Calculated properties

CrMo2B12 (Immm) by SevenNet-0 (machine-learned potential) → Voigt–Reuss–Hill shear modulus 111.2 GPa, modulus of elasticity (Hill average) 290.2 GPa, maximum phonon frequency at Γ (simulation cell) 819.9 cm^-1, energy relative to the composition-weighted average of CrB₄ and MoB₄ in their Immm forms 42.24 meV/atom
Si4 Ti1 V1 (No. 22) by PET-OMAD-S (machine-learned potential) → B0 153 GPa
β-TaNO (P21/c), (001) surface, 5.1 Å film by DFT (PBE) → CBM depth below vacuum 4.6 eV
Al1 Cl1 O1 (No. 59), ultrathin sheet, layer count 3 by PBE+D3 → CBM depth below vacuum 2.2 eV
Al1 N3 Sc2 (No. 12) by MACE-MPA-0 (machine-learned potential) (remark: without LO-TO splitting) → highest Γ-point phonon frequency 672 cm^-1
Bi7 In1 Li1 Sb1 Te14 (No. 6) by PBE+D3(BJ) → enthalpy of formation -0.3 eV per atom
CdZnTe2 (R3m), (11-20) surface, 6.8 Å film by DFT (PBEsol) → ionisation energy 5.3 eV
WMo3S8 (Pmm2), P substituting for S (site 3 of 4), 1 in 16 by PBE+D3(BJ) → substitution energy 1.8 eV
Cu2 Ni1(100) (No. 71), 3.7 Å thick film by DFT (PBEsol) → DOS within ~0.2 eV of EF 0.700 states/eV per atom, spin polarization near EF -38.33 %, largest single-site spin moment (m_max) 0.539 Bohr magnetons
Cr1 Si2(110) (No. 139), 8.6 Å thick film by DFT (PBEsol) (remark: doubtful) → electron work function 4.4 eV; vs experimental value: Cr1 Si2 (P6222): work function 3.7 eV
In4As3P (P-43m), neutral P vacancy, 32-atom cell by DFT (PBEsol) (remark: doubtful) → total spin magnetic moment of the cell 0.287 Bohr magnetons, largest single-site spin moment (m_max) 0.017 Bohr magnetons
GaAlNP (R3m), (11-20) surface, 6.9 Å film by r2SCAN meta-GGA → ionisation energy 5.0 eV
ScFeCl6 (R3) by LAK → net magnetic moment μ 0.6 μB/atom
In2 N3 Sc1(100) (No. 36), 10.7 Å thick film by DFT-LDA → ionisation energy 5.8 eV
tr6-CaSi₂(112̄0), 7.8 Å thick film by r2SCAN meta-GGA (remark: doubtful: it includes the strain energy of another functional's geometry) → surface energy 1.0 J/m2
Ti₂CS MAX phase, neutral titanium vacancy (V_{Ti}), periodic cell with 32 atoms by SCAN → DOS within ~0.4 eV of EF 0.323 states/eV per atom
CrB-type CaSi(001), 3.9 Å thick film by PBE+D3(BJ) → surface energy 1.1 J/m2
Pb1 Se1 Sn1 Te1(112̄0) (No. 160), 6.6 Å thick film by DFT-LDA → calculated minimum direct energy gap 0.543 eV
Bi5SbTe3Se6, sheet by r²SCAN+D4 (remark: doubtful) → CBM depth below vacuum 4.6 eV
M'-YTaO₄, substitutional nitrogen on the oxygen site (N_{O}) (4-fold site), sublattice concentration 1/16 by DFT (PBE) → substitution energy 5.2 eV
Hf1 N5 Ti4 (No. 166), substitutional sodium on the hafnium site (Na_{Hf}), sublattice concentration 1/4 by r2SCAN meta-GGA → a 3.036 Å, unit-cell edge length c 37.13 Å, mean dopant-site bond length (CN = 6) 2.260 Å, relative change in mean atomic volume -0.519 %
Mg2 S3 Sn1(101̄0) (No. 164), 9.8 Å thick film by WC (remark: doubtful: it includes the strain energy of another functional's geometry) → surface energy 0.9 J/m2
O1 Sn1 (No. 31), ultrathin sheet, layer count 3 by HSE06@PBE → calculated minimum direct energy gap 2.863 eV; vs experimental value: bulk O1 Sn1 (P4/nmm): smallest direct gap 2.27 eV
epsilon-FeSi-type NiSi(001), 8.9 Å thick film by DFT (PBEsol) → surface energy 1.1 J/m2